Calculated properties

At the B1WC level, YLiCs₂I₆ [Fm3̄m, no. 225] (uniaxial strain ε = -1% along [110]) shows a calculated band-gap energy of 3.96 eV.
At the DFT (r2SCAN) level, PdS₅ [C2/m, no. 12] (remark: doubtful: it relaxed to a cell whose proportions differ from the given one's by over 8%) shows a mean atomic volume of 20.9 Å³ per atom.
At the DFT (r2SCAN) level, AlHfZr₄N₆ [C2/m, no. 12] (biaxially strained by +0.5% in the (001) plane) shows an a of 12.43 angstrom, a cell length b of 3.276 angstrom, a cell length c of 8.031 angstrom, a calculated density of 6.997 g/cm3, a mean nearest-neighbour distance of 2.049 angstrom and a shortest Zr–neighbor distance in the first coordination shell of 2.047 angstrom.
At the DFT (r2SCAN) level, MgB₂Se₄ [I4/m, no. 87] shows an elastic stiffness c13 of 10.13 GPa, an elastic stiffness c33 of 152.8 GPa, an elastic stiffness c44 of 16.89 GPa, a ν_VRH of 0.217, an aggregate compressional wave velocity V_P of 4.051 km s⁻¹ and a transverse acoustic velocity v_T in polycrystalline form of 2.436 km s⁻¹.
At the DFT-PBEsol level, Cr₂Ca₂N₃ [C2/m, no. 12] shows a DOS within ~0.2 eV of E_F of 0.569 states/eV per atom.
According to AM05, MAX-phase GaV₂C has a calculated band-gap energy of 0.00 eV.
According to PET-MAD-S 1.6 (machine-learned potential), ordered CdS₀.₄Se₀.₂Te₀.₄ [R3̄m, no. 166] (remark: without LO-TO splitting) has a highest phonon wavenumber at q = 0 (without LO–TO splitting) of 245 cm⁻¹.
According to TM, AlCo₂Ti [Fm3̄m, no. 225] (in the unit cell of TiPt₂Al) has a magnetic moment of 0.25 μB/atom. In experiments on unstrained AlCo2Ti (Heusler), the saturation moment per atom is 0.185 μB.
According to DFT-PBEsol, ordered Ga₀.₇₅Al₀.₂₅Sb [Cm, no. 8] (remark: doubtful: the gap is so narrow that the bands may be crossed or inverted) has a calculated E_g^dir of 0.096 eV.
According to DFT (r2SCAN), InCuMgTe₃ [Cm, no. 8] has a calculated band-gap energy of 0.82 eV.
According to OFR2, LaFeN2 [P3121] has a calculated band-gap energy of 0.00 eV.
At the SOGGA level, Mn₄P₃ [C2/m, no. 12] shows a DOS within ~0.4 eV of E_F of 0.835 states/eV per atom, a spin polarization near the Fermi level of -9.81 % and a maximum atom-resolved spin moment of 2.692 μB.